Calculated properties

crystal & symmetry & system & method & remark & mean electron effective mass [m_e] \\
\hline
CdMg₃Se₃Te₃Zn₂ & Cm, #8 & - & HSE06 & - & 0.16 \\
ordered ZnAs₁.₇₅P₀.₂₅ & P1, #1 & - & HSE06 & - & 0.45 \\
AsSe2 & C2/m & - & rVV10 & doubtful & 0.17 \\
rock salt magnesium telluride & - & - & MS-B86bl & doubtful & 0.22 \\
Cs₃S₂Se₂Ta & Fmm2, #42 & - & PBEsol & - & 0.94 \\
NaCN₄H₃O & Pmma, #51 & - & MS1 & - & 2.26 \\
lithium chromium bromide (LiCrBr₄) & P2/m, #10 & - & rVV10 & - & 1.06 \\
ordered Mg₀.₂₅Cd₀.₂₅Zn₀.₂₅Hg₀.₂₅S & I-4, #82 & - & TASK & - & 0.26 \\
Ba4SbBr5 & C2/m & - & r²SCAN & - & 0.77 \\
ordered Ga₀.₄Al₀.₆P₀.₂Sb₀.₄As₀.₄ & C2, #5 & - & PBEsol & doubtful: it relaxed to a cell whose proportions differ from the given one's by over 8% & 0.11 \\
ordered Mg₀.₅Cd₀.₂₅Hg₀.₂₅Te & P3m1, #156 & - & r2SCAN+D3(BJ)+SOC & - & 0.10 \\
BaO₈P₂Ti & P-3, #147 & - & PBEsol & doubtful & 3.11 \\
H₃LiO₂ & C2/m, #12 & - & HSE06+D3 & - & 0.55 \\
ordered Cd₀.₄Zn₀.₆S₀.₈Se₀.₂ & Imm2, #44 & - & LDA & - & 0.12 \\
BaSr3O8 & Immm & - & r2SCAN+D3(BJ) & - & 0.60 \\
potassium silver antimonide (K₃Ag₃Sb₂) & R-3m, #166 & - & r²SCAN & - & 0.29 \\
HfSSe & C2/c, #15 & isolated sheet, number of layers: 1 & HSE06+D3 & doubtful & 0.38 \\
ZrTi2Sn2S10 & C2/m & sheet, 2 layers & SOGGA & - & 0.52 \\
indium fluoride (In₂F₃) & C2/m, #12 & - & PBEsol & - & 0.77 \\
PtS₅Se₅Sn₄ & Cm, #8 & - & r2SCAN+D3(BJ) & - & 0.41 \\
ordered Ba₀.₅Sr₁.₅SnTe₃ & P1, #1 & - & SOGGA & doubtful & 0.22 \\
ordered Al₂Sn₀.₅Si₀.₅Se & I-4, #82 & - & WC & doubtful & 0.16 \\
Cl₂SSnZn & Cmcm, #63 & - & rev-vdW-DF2 & - & 0.84 \\
H₂LaO₄Yb & Pm, #6 & - & mBEEF & - & 0.63 \\
InSbS4 & P2/m & - & GLLB-SC & - & 0.60 \\
ordered Mg₀.₅Hg₀.₅Te₀.₇₅Se₀.₂₅ & Pm, #6 & - & WC & - & 0.08 \\
SSeSnZn & P3m1, #156 & isolated sheet, number of layers: 1 & rVV10 & - & 0.16 \\
H₆SrTe & C2/m, #12 & - & TASK & doubtful & 0.37 \\
In3Ga3SSe5 & Cm & - & LDA & - & 0.11 \\
ordered HfS₁.₆Se₀.₄ & C2/m, #12 & - & r2SCAN+rVV10 & doubtful & 0.60 \\
ordered In₁.₅Al₀.₅O₃ & P-6m2, #187 & - & PBEsol & - & 0.20 \\
ordered Al₀.₇₅Ga₀.₂₅Sb₀.₅As₀.₅ & Amm2, #38 & - & r²SCAN & - & 0.13 \\